Compound; System; Method; Remark; Effective energy of formation at 300 °C with respect to the bulk stoichiometric crystal [eV]
Ta adatom on Al/Ta-terminated D022 Al3Ta(112); non-reconstructed surface; RPBE; "not checked against measurements; its lowest form is Ta on Al's site plus Al adatom; uses lower magnetic states in which it wasn't relaxed"; 1.52